Compound, System, Theory, Remark, "Lowest removal energy found among the sites, with any ligands supplied by the surface [eV]"
"GaAs (110) surface, bare before adsorption, with 8.9 × 10¹⁴ Br atoms/cm² adsorbed", "removal of one surface atom as GaBr3(g), A = 1.35 nm² per surface cell", r2SCAN+rVV10, "not checked against measurements; a rebuilt layer, which a real surface needn't reach; an upper bound", 0.96
"initially bare cubic TaN(100) after substitution of 5.2 N per nm², each by 3 F", "removal of one surface atom as TaF5(g), A = 0.77 nm² per surface cell", rev-vdW-DF2//r2SCAN+rVV10, "not checked against measurements; a rebuilt layer, which a real surface needn't reach; an upper bound; its electronic state is in doubt; r2SCAN+rVV10's magnetism here may be an artefact; the slab may be too thin; the starting surface has a lower form", 7.33
initially clean hexagonal La2O3(0001) slab in which 5.8 O nm⁻² have each been replaced by 2 F, "removal of one surface atom as LaF3(g), A = 1.20 nm² per surface cell", r2SCAN+rVV10, "not checked against measurements; a rebuilt layer, which a real surface needn't reach; an upper bound; the slab may be too thin", 7.60
"initially bare ZrN(100) after substitution of 2.4 N per nm², each by 3 Cl", "removal of one surface atom as ZrCl4(g), A = 0.84 nm² per surface cell", RPBE//r2SCAN+rVV10, not checked against measurements; an upper bound, 2.95